DFT results

ZrCo6Ga5 (Cmmm) by r2SCAN => DOS at EF 0.29 per eV per atom
Sr3ZnGe2O8 (P-3m1) by r2SCAN => Vzz(Zn) -1.58 ×10²¹ V/m², (Vxx − Vyy)/Vzz at the Zn site 0.00, magnitude of CQ(Zn) 4.65 MHz, position of the highest-frequency peak in the zinc NQR spectrum 1.40 MHz, Vzz(Ge) -7.71 ×10²¹ V/m², (Vxx − Vyy)/Vzz at the Ge site 0.00
Ti4Ta4Nb3 (C2/m) by r2SCAN => mean Bader atomic volume of titanium 12.2 Å3, mean Bader atomic volume of tantalum 21.4 Å3, mean Bader atomic volume of niobium 20.1 Å3
Cu8Zn2Ga (Immm) by r2SCAN => Cu 3d partial density of states at the Fermi level per eV per Cu atom 0.11, Zn 3d partial density of states at the Fermi level per eV per Zn atom 0.008, Ga 4s partial density of states at the Fermi level per eV per Ga atom 0.098, Ga 4p partial density of states at the Fermi level per eV per Ga atom 0.54
Y5NiSe4 (I4/m) by r2SCAN => shortest Y–Ni bond length 2.65 Å, shortest Y–Se bond length 2.87 Å
Rb3U2NpTe6 (C2/m) by r2SCAN+rVV10 => mean Bader charge on rubidium atoms 0.78 e, mean Bader charge on uranium atoms 1.72 e, mean Bader charge on neptunium atoms 1.68 e, mean Bader charge on tellurium atoms -1.24 e
HfFeCoSn (F-43m) by r2SCAN => DOS at EF 0.30 per eV per atom
La4Sn2As (I-42d) by r2SCAN => La 5d partial density of states at the Fermi level per eV per La atom 1.08, La 4f partial density of states at the Fermi level per eV per La atom 0.089, Sn 5s partial density of states at the Fermi level per eV per Sn atom 0.008, Sn 5p partial density of states at the Fermi level per eV per Sn atom 0.15, As 4s partial density of states at the Fermi level per eV per As atom 0.008, As 4p partial density of states at the Fermi level per eV per As atom 0.082